Calculated properties

crystal  space group  system  theory  remark  result
C dangling bond (backed by three Si, a C adatom over a second-layer C) near the interface of nitrided SiO2 on the polar faces of 4H-SiC  -  0.5 Å into the amorphous SiO2 from interface 1, the Si face, (0001), of 4H-SiC against nitrided SiO2, total charge 0, reaction: C• + H2 → C-H + H  LC-ωPBE  one path at one site in one model; the same calculation in HSE06 missed its lab check  ETS − EIS 0.43 eV; backward barrier 0.62 eV; energy of the final state relative to the initial state -0.19 eV
gaseous AlEtCl  -  name: chloro(ethyl)aluminium  ωB97X-D3(BJ)  -  zero-point energy correction 1.797 eV
reaction Ru(PhEt)(chd)(g) + 4 N2H4(g) → Ru(s) + C6H6(g) + 8 HCN(g) + 10 H2(g)  -  PhEt: ethylbenzene, chd: 1,3-cyclohexadiene  ωB97M-V with measured sublimation enthalpies  this method missed its lab check  ΔH_298K for the reaction 6.48 eV
monoclinic Hf1 O4 Zr1  Pc  La(Zr), polar orthorhombic phase, Hf and Zr in alternate (001) planes, charge +1, spin 1, about C1 symmetry, nucleus: Zr with 7 O at 2.02 to 2.28 Å, 6.76 Å from the atom with the most spin  HSE06  a lower, rearranged state exists; the defect's images may have set the spin's place  ⁹¹Zr quadrupole coupling constant CQ 35.2 MHz; asymmetry of the EFG tensor 0.81; site spin magnetisation (Voronoi-cell integration) -0.013 electrons; atomic s spin population ρs (PAW sphere) -0.003 electrons; Nd↑ − Nd↓ in the atom's PAW sphere -0.010 electrons